First-principles data

[DFT-r2SCAN] AlLiN [P-3m1]: bulk modulus K = 110 GPa
[DFT-r2SCAN] W17Re12 [I-43m]: bulk modulus K = 340 GPa
[r2SCAN+rVV10] NaLiSr4BiAsTe2 [Pmmn]: bulk modulus K = 35 GPa
[DFT-r2SCAN] InAgZr [Pnma]: bulk modulus K = 97 GPa
[DFT-r2SCAN] CuGeAsSe [R3m]: bulk modulus K = 70 GPa
[DFT-r2SCAN] ScY2Si2 [Immm]: bulk modulus K = 83 GPa
[r2SCAN+rVV10] Zn8K16OTe15 [Pmn21]: bulk modulus K = 20 GPa
[DFT-r2SCAN] GaRh4NbMg4 [Cmmm]: bulk modulus K = 98 GPa
[DFT-r2SCAN] BaO [P-6m2]: bulk modulus K = 74 GPa; vs lab value: BaO (Fm-3m): bulk modulus = 68.5 GPa
[DFT-r2SCAN] AlAsO4 [P-421m]: bulk modulus K = 237 GPa; vs lab value: AlAsO4 (trigonal, P3121): bulk modulus = 36 GPa
[DFT-r2SCAN] GaInCuO4 [P21/m]: bulk modulus K = 174 GPa
[DFT-r2SCAN] Zr12Li3O8N8 [R-3m]: bulk modulus K = 138 GPa
[r2SCAN+rVV10] PtSiS [Pbca]: bulk modulus K = 152 GPa
[DFT-r2SCAN] WTiO5 [C2/m]: bulk modulus K = 152 GPa
[r2SCAN+rVV10] InLa4RbSb2Te2 [R-3m]: bulk modulus K = 40 GPa
[DFT-r2SCAN] ZrLuN2 [Pmma]: bulk modulus K = 224 GPa
[DFT-r2SCAN] LiSc12N6H11F30 [P1]: bulk modulus K = 30 GPa
[DFT-r2SCAN] Al32SbN31 [P-43m]: bulk modulus K = 198 GPa
[DFT-r2SCAN] Mg4As2Se [Fd-3m]: bulk modulus K = 50 GPa
[DFT-r2SCAN] Bi2Sr2O7 [Imma]: bulk modulus K = 117 GPa
[r2SCAN+U] CuBeAlO4 [Pnma]: bulk modulus K = 219 GPa
[r2SCAN+rVV10] Sc18CsAs12Te9 [P-62m]: bulk modulus K = 37 GPa
[DFT-r2SCAN] IrRu7O16 [Immm]: bulk modulus K = 265 GPa
[r2SCAN+rVV10] NiZnP2S6 [Cc]: bulk modulus K = 38 GPa
[DFT-r2SCAN] TiHf4Sc2RbN8 [R-3m]: bulk modulus K = 194 GPa
[DFT-r2SCAN] Au11Ag4Ni [I4/mmm]: bulk modulus K = 141 GPa
[DFT-r2SCAN] Pt5Hg2AlSi7 [R3m]: bulk modulus K = 134 GPa
[DFT-r2SCAN] IrY3C [Cmcm]: bulk modulus K = 97 GPa
[DFT-r2SCAN] C15 Ir2Ca: bulk modulus K = 180 GPa
[DFT-r2SCAN] Sn7Ti3ScSbO16 [P21]: bulk modulus K = 69 GPa
[DFT-r2SCAN] SrScIr [P4/nmm]: bulk modulus K = 53 GPa
[DFT-r2SCAN] Sc2V3Si4 [Pnma]: bulk modulus K = 151 GPa